Calculated properties

Ca2Mg2Au4AlGa (C222), -1.5% (010) biaxial strain / r²SCAN / volume 20.8 Å³/atom
ZrZnAl2 (P4/mmm) / MS-PBEl / volume 16.9 Å³/atom
Ba2Nb2O7 (C2/m) / PBEsol / volume 20.0 Å³/atom
Ba2S3 (P-1) / TM / volume 29.4 Å³/atom